Simulation summary

Calculations on a sheet of CuF3 with HSE06 hybrid DFT yield a CBM depth below vacuum of 7.9 eV.

Calculations on the (010) surface of Ba2 Ca1 Mo1 O6 (#12) (film thickness 11.7 Å) with HSE12s+SOC yield a CBM depth below vacuum of 2.6 eV.

With HSE06 hybrid DFT, we obtain for the (010) surface of Mg1 Sn5 Te6 (#12) (film thickness 13.2 Å) a CBM depth below vacuum of 3.9 eV.

Calculations on the (10-10) surface of Cl2 I1 Na1 (#194) (film thickness 3.8 Å) with HSE06 hybrid DFT yield a CBM depth below vacuum of 3.5 eV.

Calculations on a sheet of HfS2 (R-3m) (1 layer) with HSE06+D3 yield a CBM depth below vacuum of 4.9 eV.

Calculations on the (10-10) surface of Cd3S2Se (P63mc) (7.3 Å film) with r2SCAN meta-GGA yield a CBM depth below vacuum of 4.2 eV.

With DFT (PBEsol), we obtain for the (100) surface of ordered GaP0.2Sb0.8 (#44) (film thickness 8.5 Å) a CBM depth below vacuum of 4.0 eV.

Calculations on a (010) slab of Al2 O7 Si2 (~12 Å thick, indexed on the ordered crystal's axes, outermost Al replaced by In) with HSEsol yield a CBM depth below vacuum of 2.8 eV.